Computed values

Rb2CaMnF6 in Fm-3m / HSE06 hybrid DFT / calculated minimum vertical gap between the valence and conduction bands: 5.41 eV
Ti₂VIr in P4₂/mmc / r2SCAN meta-GGA / ωp: 3.74 eV / Fermi-surface rms average of vF: 3.24 ×10⁵ m/s / ρ0λ product: 12.0 ×10⁻¹⁶ Ω m² / smallest intraband plasma frequency: 3.20 eV / ωp,max: 3.99 eV / resistivity scaling figure of merit ρλ for the best axis: 10.7 ×10⁻¹⁶ Ω m²
Co₃MnSe₄ in P4̄3m / HSE06 hybrid DFT / calculated bandgap: 1.67 eV
V₅Sb₄ in I4/m / r2SCAN meta-GGA / elastic tensor component C16: 3.9 GPa
YNi₄Pt₈ in I4/mmm / r2SCAN meta-GGA / E_form: -0.36 eV/atom
Cs₂K₃TlF₆ in C2/m / r2SCAN meta-GGA / electron effective mass: 1.20 m_0
La₂YGaN in P4/mmm / r2SCAN meta-GGA / average volume per atom: 24.6 Å3/atom
Rb₂BaThSe₄ in P2/m / r2SCAN+rVV10 shifted to the HSE06 gap / calculated absorption threshold measured from the band-gap energy: 0.64 eV / direct optical absorption onset E_onset at 10 μm⁻¹: 3.54 eV / direct optical absorption coefficient α at λ = 589 nm: 0.00 per μm / η_max of an ideal 0.5 μm thick solar cell (direct transitions only): 3.0 %